Simulation summary

1. Co₃Mo₂Si₄ (space group Imm2), +3.6% biaxial strain in the (001) plane, other dimensions held: r2SCAN calculated band gap 0.00 eV
2. HgAg₂GeSe₃Te (space group Cm): rev-vdW-DF2 calculated band gap 0.00 eV
3. Sn₃Pd₂Ni₆Sb (space group Pmm2), -0.5% uniaxial strain along [001]: HSE06 calculated band gap 0.00 eV
4. TaNb₄C₅ (space group I4/m): PBEsol calculated band gap 0.00 eV